{"formula": "AlN", "sg": "P63mc", "case": "ordered alloy with Y on 1 of 6 Al sites, wurtzite structure, neutral Al5YN6 cell of symmetry P31m, in tension along [0001], other stresses relaxed", "xc": "DFT (r2SCAN)", "true stress at 1% elongation [GPa]": 2.90, "true stress at 2.5% elongation [GPa]": 7.29, "true stress at 5% elongation [GPa]": 14.5, "true stress at 7.5% elongation [GPa]": 21.2, "true stress at 10% elongation [GPa]": 27.1, "true stress at 12.5% elongation [GPa]": 31.7}
{"formula": "Ta (tantalum)", "sg": "Im-3m, no. 229", "case": "relaxed [100] tensile loading at a fixed hydrostatic pressure of 8 GPa, with the pressurized crystal as the stress and strain reference", "xc": "RPBE", "true stress at 15% elongation [GPa]": 14.1, "true stress at 16.6% elongation [GPa]": 14.3, "true stress at 17.5% elongation [GPa]": 14.3, "true stress at 18.1% elongation [GPa]": 14.1, "true stress at 18.8% elongation [GPa]": 13.6, "true stress at 20% elongation [GPa]": 12.7}
{"formula": "ZnO (zinc oxide)", "sg": "P6_3mc, no. 186", "case": "WZ, [2-1-10] tension, other σij = 0", "xc": "RPBE", "true stress at 1% elongation [GPa]": 1.13, "true stress at 2.5% elongation [GPa]": 2.86, "true stress at 5% elongation [GPa]": 5.57, "true stress at 7.5% elongation [GPa]": 8.17, "true stress at 10% elongation [GPa]": 10.6, "true stress at 12.5% elongation [GPa]": 12.7}
{"formula": "Si (silicon)", "sg": "Fd-3m, no. 227", "case": "tensile loading in the [110] direction, uniaxial stress state", "xc": "DFT (r2SCAN)", "true stress at 15% elongation [GPa]": 18.0, "true stress at 17.5% elongation [GPa]": 19.5, "true stress at 20% elongation [GPa]": 20.5, "true stress at 22.5% elongation [GPa]": 20.8, "true stress at 25% elongation [GPa]": 21.1, "true stress at 27.5% elongation [GPa]": 20.9}
{"formula": "C", "sg": "Fd-3m", "case": "in uniaxial strain normal to (110), lateral lattice held", "xc": "DFT (r2SCAN)", "true stress at 18% elongation [GPa]": 113.4}
{"formula": "Ir (iridium)", "sg": "Fm-3m, no. 225", "case": "strained along the (100) plane normal, no lateral cell relaxation", "xc": "RPBE", "remark": "past the first instability in r2SCAN", "true stress at 30% elongation [GPa]": 49.3}
{"formula": "Ge (germanium)", "sg": "Fd-3m, no. 227", "case": "tensile axis [100], superimposed isotropic tension held at 2 GPa, remaining stresses relaxed, with the hydrostatically expanded crystal as the stress and strain reference", "xc": "DFT (r2SCAN)", "true stress at 15% elongation [GPa]": 12.7, "true stress at 17.5% elongation [GPa]": 13.9, "true stress at 20% elongation [GPa]": 14.9, "true stress at 22.5% elongation [GPa]": 15.7, "true stress at 25% elongation [GPa]": 16.3, "true stress at 27.5% elongation [GPa]": 16.4}
{"formula": "HfO2", "sg": "P21/c", "case": "baddeleyite structure, axes a < b < c, β = 100°, in uniaxial strain normal to (100), lateral lattice held", "xc": "DFT (r2SCAN)", "true stress at 1.2% elongation [GPa]": 4.36, "true stress at 3% elongation [GPa]": 11.0, "true stress at 6% elongation [GPa]": 21.5, "true stress at 9% elongation [GPa]": 30.1}
{"formula": "GaAs (gallium arsenide)", "sg": "F-43m, no. 216", "case": "relaxed [100] tensile loading at a fixed hydrostatic pressure of 8 GPa, with the pressurized crystal as the stress and strain reference", "xc": "DFT (PBEsol)", "remark": "past the first instability in r2SCAN", "true stress at 27.5% elongation [GPa]": 21.2, "true stress at 30% elongation [GPa]": 19.5}
{"formula": "NbN (niobium nitride)", "sg": "Fm-3m, no. 225", "case": "tensile loading in the [110] direction, uniaxial stress state", "xc": "DFT (PBEsol)", "remark": "in r2SCAN the structure is unstable, or nearly so, even before it's strained", "true stress at 1% elongation [GPa]": 2.42, "true stress at 2.5% elongation [GPa]": 6.56, "true stress at 5% elongation [GPa]": 11.8, "true stress at 6.2% elongation [GPa]": 13.9, "true stress at 6.9% elongation [GPa]": 14.4, "true stress at 7.2% elongation [GPa]": 14.5}
{"formula": "TaN (tantalum nitride)", "sg": "P-6m2, no. 187", "case": "isostructural with WC, tensile axis [2-1-10], superposed isotropic tensile stress held at 2 GPa, remaining stresses relaxed, stress and strain with respect to the hydrostatically expanded crystal", "xc": "RPBE", "true stress at 15% elongation [GPa]": 50.2, "true stress at 17.5% elongation [GPa]": 53.7, "true stress at 20% elongation [GPa]": 56.2, "true stress at 22.5% elongation [GPa]": 57.5, "true stress at 25% elongation [GPa]": 57.9, "true stress at 27.5% elongation [GPa]": 57.6}
{"formula": "MoP (molybdenum phosphide)", "sg": "P-6m2, no. 187", "case": "structure type WC, tensile axis ∥ [2-1-10], other σij = 0", "xc": "DFT (PBEsol)", "true stress at 15% elongation [GPa]": 22.5, "true stress at 17.5% elongation [GPa]": 22.0}
{"formula": "InAs (indium arsenide)", "sg": "F-43m, no. 216", "case": "tensile loading in the [111] direction, uniaxial stress state", "xc": "RPBE", "true stress at 15% elongation [GPa]": 7.35, "true stress at 16.2% elongation [GPa]": 7.24, "true stress at 17.5% elongation [GPa]": 6.96}
{"formula": "CoSi2", "sg": "Fm-3m", "case": "fluorite-type structure, under a constant hydrostatic pressure of 8 GPa, in tension along [100], other stresses relaxed, stress and strain counted from the hydrostatic state", "xc": "DFT (r2SCAN)", "remark": "run without spin, though a magnetic state lies lower at the highest stress; past the first instability in r2SCAN", "true stress at 15% elongation [GPa]": 17.6, "true stress at 17.5% elongation [GPa]": 19.7, "true stress at 20% elongation [GPa]": 22.4, "true stress at 22.5% elongation [GPa]": 25.7, "true stress at 25% elongation [GPa]": 28.9, "true stress at 27.5% elongation [GPa]": 32.0}
{"formula": "Cu (copper)", "sg": "Fm-3m, no. 225", "case": "relaxed [111] tensile loading at a fixed hydrostatic pressure of 8 GPa, with the pressurized crystal as the stress and strain reference", "xc": "DFT (PBEsol)", "true stress at 1% elongation [GPa]": 2.77, "true stress at 2.5% elongation [GPa]": 6.71, "true stress at 5% elongation [GPa]": 12.7, "true stress at 7.5% elongation [GPa]": 17.9, "true stress at 10% elongation [GPa]": 22.2}
{"formula": "RuAl", "sg": "Pm-3m", "case": "under a constant hydrostatic tension of 2 GPa, in tension along [100], other stresses relaxed, stress and strain counted from the hydrostatic state", "xc": "DFT (r2SCAN)", "true stress at 15% elongation [GPa]": 24.9, "true stress at 16.4% elongation [GPa]": 25.7, "true stress at 17.5% elongation [GPa]": 25.2, "true stress at 18.1% elongation [GPa]": 24.5, "true stress at 18.8% elongation [GPa]": 23.6, "true stress at 20% elongation [GPa]": 22.1}
{"formula": "GaN (gallium nitride)", "sg": "P6_3mc, no. 186", "case": "ordered substitutional alloy with In occupying 1/6 of the Ga sites, WZ structure, P31m Ga5InN6 cell, charge state q = 0, tension ∥ [0001], other σij = 0", "xc": "DFT (PBEsol)", "true stress at 1% elongation [GPa]": 3.06, "true stress at 2.5% elongation [GPa]": 7.68, "true stress at 5% elongation [GPa]": 15.0, "true stress at 7.5% elongation [GPa]": 21.7, "true stress at 10% elongation [GPa]": 27.0, "true stress at 12.5% elongation [GPa]": 30.1}
{"formula": "BaTiO3 (BTO)", "sg": "P4mm, no. 99", "case": "tetragonal perovskite structure, in tension along [110], other stresses relaxed", "xc": "RPBE", "remark": "in r2SCAN the structure is unstable, or nearly so, even before it's strained", "true stress at 15% elongation [GPa]": 24.6, "true stress at 17.5% elongation [GPa]": 27.6, "true stress at 20% elongation [GPa]": 30.2, "true stress at 22.5% elongation [GPa]": 32.5, "true stress at 25% elongation [GPa]": 34.6, "true stress at 27.5% elongation [GPa]": 36.3}
{"formula": "CaF2 (calcium fluoride)", "sg": "Fm-3m, no. 225", "case": "fluorite structure, uniaxial tension along [110], all other stress components relaxed", "xc": "RPBE", "remark": "past the first instability in r2SCAN", "true stress at 12.5% elongation [GPa]": 5.97, "true stress at 15% elongation [GPa]": 6.56, "true stress at 17.5% elongation [GPa]": 6.92, "true stress at 20% elongation [GPa]": 7.16, "true stress at 22.5% elongation [GPa]": 7.28, "true stress at 25% elongation [GPa]": 7.30}
{"formula": "InSb (indium antimonide)", "sg": "F-43m, no. 216", "case": "tensile loading in the [111] direction, uniaxial stress state", "xc": "RPBE", "true stress at 15% elongation [GPa]": 5.69, "true stress at 16.2% elongation [GPa]": 5.64, "true stress at 17.5% elongation [GPa]": 5.47}
{"formula": "CeO2", "sg": "Fm-3m", "case": "fluorite-type structure, in tension along [110], other stresses relaxed", "xc": "DFT (PBEsol)", "remark": "past the first instability in r2SCAN", "true stress at 15% elongation [GPa]": 16.4, "true stress at 17.5% elongation [GPa]": 17.6, "true stress at 20% elongation [GPa]": 18.5, "true stress at 22.5% elongation [GPa]": 19.0, "true stress at 25% elongation [GPa]": 19.3, "true stress at 27.5% elongation [GPa]": 19.4}
{"formula": "BN (boron nitride)", "sg": "F-43m, no. 216", "case": "tensile loading in the [100] direction, uniaxial stress state", "xc": "DFT (r2SCAN)", "true stress at 15% elongation [GPa]": 105.9, "true stress at 17.5% elongation [GPa]": 120.3, "true stress at 20% elongation [GPa]": 133.3, "true stress at 22.5% elongation [GPa]": 145.0, "true stress at 25% elongation [GPa]": 155.1}
{"formula": "WSi2", "sg": "I4/mmm", "case": "C11b structure, in uniaxial strain normal to (001), lateral lattice held", "xc": "DFT (r2SCAN)", "remark": "past the first instability in r2SCAN", "true stress at 12% elongation [GPa]": 38.0, "true stress at 15% elongation [GPa]": 39.5, "true stress at 18% elongation [GPa]": 39.2, "true stress at 21% elongation [GPa]": 37.2}
{"formula": "SiC (silicon carbide)", "sg": "P6_3mc, no. 186", "case": "4H phase, stretched in the [2-1-10] direction, transverse and shear stresses relaxed", "xc": "RPBE", "true stress at 15% elongation [GPa]": 44.4, "true stress at 17.5% elongation [GPa]": 47.9, "true stress at 20% elongation [GPa]": 50.4, "true stress at 22.5% elongation [GPa]": 52.2, "true stress at 25% elongation [GPa]": 53.1, "true stress at 27.5% elongation [GPa]": 53.5}
{"formula": "Ru (ruthenium)", "sg": "P6_3/mmc, no. 194", "case": "tensile axis [0001], superimposed isotropic tension held at 2 GPa, remaining stresses relaxed, with the hydrostatically expanded crystal as the stress and strain reference", "xc": "DFT (r2SCAN)", "remark": "past the first instability in r2SCAN", "true stress at 22.5% elongation [GPa]": 49.7}
{"formula": "MgO (magnesium oxide)", "sg": "Fm-3m, no. 225", "case": "tensile loading in the [110] direction, uniaxial stress state", "xc": "DFT (r2SCAN)", "remark": "past the first instability in r2SCAN", "true stress at 32.5% elongation [GPa]": 34.4}
{"formula": "Si3N4 (silicon nitride)", "sg": "P6_3/m, no. 176", "case": "isostructural with β-Si3N4, uniaxial deformation normal to the (10-10) plane, Poisson contraction not allowed", "xc": "RPBE", "true stress at 1.2% elongation [GPa]": 4.69, "true stress at 3% elongation [GPa]": 11.5, "true stress at 6% elongation [GPa]": 22.1, "true stress at 9% elongation [GPa]": 31.6, "true stress at 12% elongation [GPa]": 39.7, "true stress at 15% elongation [GPa]": 45.9}
{"formula": "Ga2O3 (gallium(III) oxide)", "sg": "C2/m, no. 12", "case": "isostructural with β-Ga2O3, a > c > b, 104° between a and c, [10-1] tensile strain under uniaxial stress conditions", "xc": "DFT (r2SCAN)", "remark": "past the first instability in r2SCAN", "true stress at 10% elongation [GPa]": 15.5, "true stress at 10.6% elongation [GPa]": 15.1, "true stress at 11.2% elongation [GPa]": 13.8, "true stress at 12.5% elongation [GPa]": 10.4}
{"formula": "TiAl (titanium aluminide)", "sg": "P4/mmm, no. 123", "case": "L10 structure, in tension along [001], other stresses relaxed", "xc": "RPBE", "true stress at 15% elongation [GPa]": 15.9, "true stress at 17.5% elongation [GPa]": 18.4}
{"formula": "NiAl (nickel monoaluminide)", "sg": "Pm-3m, no. 221", "case": "tensile loading in the [100] direction, uniaxial stress state", "xc": "DFT (PBEsol)", "remark": "past the first instability in r2SCAN", "true stress at 40% elongation [GPa]": 32.1, "true stress at 42.5% elongation [GPa]": 34.6, "true stress at 45% elongation [GPa]": 36.8, "true stress at 47.5% elongation [GPa]": 38.7, "true stress at 50% elongation [GPa]": 40.2, "true stress at 52.5% elongation [GPa]": 41.3}
{"formula": "InP (indium phosphide)", "sg": "F-43m, no. 216", "case": "strained along the (110) plane normal, no lateral cell relaxation", "xc": "RPBE", "true stress at 18% elongation [GPa]": 10.1, "true stress at 21% elongation [GPa]": 10.4, "true stress at 24% elongation [GPa]": 10.5, "true stress at 27% elongation [GPa]": 10.3, "true stress at 30% elongation [GPa]": 9.97}
{"formula": "TiN (titanium nitride)", "sg": "Fm-3m, no. 225", "case": "tensile loading in the [111] direction, uniaxial stress state", "xc": "RPBE", "true stress at 1% elongation [GPa]": 4.05, "true stress at 2.5% elongation [GPa]": 10.0, "true stress at 5% elongation [GPa]": 19.6, "true stress at 7.5% elongation [GPa]": 28.7, "true stress at 10% elongation [GPa]": 37.5, "true stress at 12.5% elongation [GPa]": 45.7}